Calculated properties

pristine monoclinic HfO₂(-111), surface Hf atom (bonded to 6 O, and to Cl of the adsorbate; 0.9 Å below the adsorbate-free surface's top heavy atom; one of 3 alike) beside intact adsorbed Si2Cl6, adsorbed at a surface density of 0.76 × 10¹⁴ per cm² by PBEsol ΔSCF on r2SCAN+rVV10 geometries (remark: its lab check passed, but had no case like this; at best metastable, as a reacted form is lower; less sure for a transition metal in a compound) => Hf 4f7/2 chemical shift referenced to the substrate's own Hf 4f7/2 line 0.17 eV